Simulation summary

1. Pb$_6$S$_5$Se in C2/m, No. 12, (010) facet, slab thickness = 12.6 Å: PBEsol surface energy 0.39 J/m2
2. HfNbAlC in P-3m1, No. 164, (10-10) facet, slab thickness = 11.1 Å: PET-OMAD-S (machine-learned potential) surface energy 2.57 J/m2